First-principles data

Q: What does RPBE give for Cu on the Si site at the Pnma NiSi(010)/Ta-terminated WC-type TaN(0001) coincidence interface (one solute atom per 1.42 nm², matched at 5:19 surface cells, rotated by 7.4°, TaN strained by 3.5% and -3%) (remark: the same calculation in r2SCAN missed its lab check; an idealized interface, with no sites tried inside the TaN; the conductor would break within itself first)?
A: The ΔW_sep per solute atom (Rice-Wang), solute on the TaN fracture surface, negative for embrittlement is -0.07 eV.

Task: estimate the DD-PBE0 result for substitutional Zr replacing Hf at the monoclinic HfO₂ (110) twin boundary (charge 0, one solute atom per 1.15 nm²) (remark: not checked against measurements; the cut leaves faces that lie above the crystal's plain ones).
Answer: change in Griffith work of interfacial separation per solute atom (Rice-Wang, negative if embrittling), solute at the energetically preferred site on either fracture surface -0.13 eV

Q: What does DFT (PBEsol) give for S substituting for Ti at the coincidence interface of C54 TiSi₂(001) with N-terminated TiN(111) (one solute atom per 1.38 nm², matched at 7:19 surface cells, rotated by 4.2°, TiN strained by -3.1% and -3.6%, with a the shortest axis and c the longest) (remark: the same calculation in r2SCAN missed its lab check; an idealized interface, with no sites tried inside the TiN; may depend strongly on the coverage; the conductor would break within itself first; the fracture surfaces are metastable)?
A: The ΔW_sep per solute atom (Rice-Wang), solute on the TiSi₂ fracture surface, negative for embrittlement is -3.71 eV.

Q: What does RPBE give for interstitial hydrogen at the coincidence interface of Al₃Sc(111) and wurtzite AlN(000-1) with N termination (one solute atom per 1.16 nm², matched at 4:13 surface cells, rotated by 13.9°, AlN strained by 3.2% and 3.2%) (remark: the same calculation in r2SCAN missed its lab check; an idealized interface, with no sites tried inside the AlN; on the faces it's nearly two separate defects; the conductor would break within itself first; the fracture surfaces are metastable; includes a transfer of charge that parted faces wouldn't have)?
A: The ΔW_sep per solute atom (Rice-Wang), solute on the AlN fracture surface, negative for embrittlement is -2.12 eV.

Q: What does RPBE give for fluorine incorporated interstitially at the coincidence phase boundary between (110)-oriented RuAl and (0001)-oriented titanium (one solute atom per 1.26 nm², matched at 10:18 surface cells, rotated by 5.3°, Ti strained by -2.2% and -4.2%) (remark: the same calculation in r2SCAN missed its lab check; an idealized interface, with no sites tried inside the Ti; a lower, rearranged form isn't counted; the conductor would break within itself first)?
A: The ΔW_sep per solute atom (Rice-Wang), solute on the RuAl fracture surface, negative for embrittlement is -0.67 eV.

Q: What does DFT (PBEsol) give for Zn at the Ru(0001)/TiN(001) coincidence interface (one solute atom per 1.01 nm², matched at 16:11 surface cells, rotated by 4.3°, TiN strained by 3.1% and -0.2%) (remark: the same calculation in r2SCAN missed its lab check; an idealized interface, with no sites tried inside the TiN)?
A: The change in ideal work of separation per segregant atom, Rice-Wang thermodynamic model, segregant on the Ru fracture surface (negative if embrittling) is -0.17 eV.

Q: What does RPBE give for Co substituting for Si at the (211) twin boundary in C11b WSi₂ (one solute atom per 0.85 nm²) (remark: not checked against measurements)?
A: The Rice-Wang embrittlement energy per solute atom, signed negative for embrittlers and positive for cohesion enhancers, solute not redistributed after cleavage is 2.39 eV.

Task: estimate the RPBE result for Pd at the Σ13 (431)[-111] symmetric tilt grain boundary in fcc Cu (one solute atom per 0.98 nm²) (remark: only its sign in r2SCAN was checked against measurements).
Answer: change in Griffith work of interfacial separation per solute atom (Rice-Wang, negative if embrittling), solute at the energetically preferred site on either fracture surface 0.14 eV

Task: estimate the rev-vdW-DF2 result for Al at the coincidence interface of Cu(111) with two sheets of 2H-MoS2 (one solute atom per 1.04 nm², matched at 19:12 surface cells, rotated by 6.6°, MoS2 strained by -0.2% and -0.2%) (remark: the same calculation in r2SCAN missed its lab check; an idealized interface, with no sites tried inside the MoS2; includes a transfer of charge that parted faces wouldn't have).
Answer: ΔW_sep per solute atom (Rice-Wang), solute on the MoS₂ fracture surface, negative for embrittlement 2.30 eV

Task: estimate the DFT (PBEsol) result for platinum at the coincidence interface joining Ru(0001) to bcc Ta(110) (one solute atom per 0.76 nm², matched at 6:5 surface cells, rotated by 19.5°, Ta strained by 0.2% and -1.8%) (remark: the same calculation in r2SCAN missed its lab check; an idealized interface, with no sites tried inside the Ta; the conductor would break within itself first).
Answer: change in ideal work of separation per segregant atom, Rice-Wang thermodynamic model, segregant on the Ru fracture surface (negative if embrittling) -0.21 eV

Q: What does DFT (PBEsol) give for Hf impurity at the bcc-Mo Σ19(116)[1-10] STGB (one solute atom per 0.61 nm²) (remark: only its sign in r2SCAN was checked against measurements)?
A: The Rice-Wang embrittlement energy per solute atom, signed negative for embrittlers and positive for cohesion enhancers, solute not redistributed after cleavage is 0.71 eV.

Q: What does rev-vdW-DF2 give for Co substituting for Al at the coincidence interface of Al-terminated θ-CuAl2(001) with two sheets of graphene (one solute atom per 1.08 nm², matched at 3:20 surface cells, rotated by 15°, graphene strained by 3.5% and -0.4%) (remark: the same calculation in r2SCAN missed its lab check; an idealized interface, with no sites tried inside the graphene)?
A: The ΔW_sep per solute atom (Rice-Wang), solute on the CuAl₂ fracture surface, negative for embrittlement is -0.08 eV.